DFT results

Zr6OsNi (space group I4/mmm) by optPBE-vdW -> computed bandgap energy 0.00 eV